## Sc2TiN3 (space group Immm)
PBEsol results
mean atomic volume: 10.4 Å³ per atom

## AlGaS3 (space group Cc), uniaxially strained by +0.5% along [001]
LDA+SOC results
calculated E_gap: 2.02 eV

## Hf4AlC2As (space group P-6m2)
r2SCAN-L results
mean atomic volume: 16.2 Å³ per atom

## Cu3Ir (space group I4/mmm)
r2SCAN+rVV10 results
D(E) averaged from about 0.2 eV below to about 0.2 eV above EF: 0.725 states/eV per atom
mean Fermi velocity ⟨vF⟩: 2.486 10⁵ m/s

## AsHg3In3P2Se3 (space group Cm)
PBEsol results
S-wave velocity of the polycrystalline material: 1.794 km/s
Debye temperature from elastic wave velocities: 198.7 K

## antiperovskite Mn3NZn
PBEsol results
spin polarisation near the Fermi level: -12.15 %
Γ-point frequency of the computational cell's topmost phonon branch: 655.0 cm^-1

## Po2SSeZn4 (space group I-4), uniaxially strained by +2% along [110]
r2SCAN results
strain energy: 2.061 meV per atom
uniaxial stress σ (positive in tension): 1.266 GPa

## Au2In2SSe3 (space group Pm)
rVV10 results
lowest ω_opt(Γ) (< 0 if imaginary): 33.88 cm^-1